When β-tritin tetranitride is calculated with PBE+D3(BJ) (remark: without LO-TO splitting), the maximum zone-center phonon frequency (no LO-TO splitting) is 736 cm⁻¹.
When MoNb₃S₈ in Pmm2, No. 25 (+2% [001] uniaxial strain, lateral dimensions fixed) is calculated with GFN1-xTB (tight binding) (remark: doubtful: it relaxed to a cell whose proportions differ from the given one's by over 8%), the density of electronic states g(E) within roughly 0.4 eV on either side of the Fermi level is 0.725 states/eV per atom, the elastic strain energy is 2.312 meV per atom and the stress along the uniaxial loading direction (positive for tension) is 1.982 GPa.
When NiPt₃Ge₂Si₂ in Pm, No. 6 (under biaxial strain of +1.6% in the (010) plane) is calculated with SevenNet-0 (machine-learned potential), the elastic strain energy is 1.815 meV per atom and the mean in-plane stress (negative in compression) is 1.171 GPa.
When rock-salt niobium(III) nitride (at a pressure of 1.5 GPa) is calculated with DFT (r2SCAN), the density of electronic states g(E) within roughly 0.2 eV on either side of the Fermi level is 0.500 states/eV per atom and the average Fermi velocity is 8.146 10⁵ m/s.